At the r²SCAN+rVV10 with HSE06 band edges level, the orthorhombic GaO₂H (100)/cubic Si (100) heterojunction shows a valence band offset ΔEv (positive if lower in Si) of -3.62 eV and a conduction band offset ΔEc (positive if lower in Si) of 0.789 eV. According to r²SCAN+rVV10 with HSE06 band edges, the tetragonal SrS₂ (001)/tetragonal Cu₂HgSiTe₄ (001) heterojunction has a valence band offset ΔEv (positive if lower in Cu₂HgSiTe₄) of -1.43 eV and a conduction band offset ΔEc (positive if lower in Cu₂HgSiTe₄) of 0.252 eV.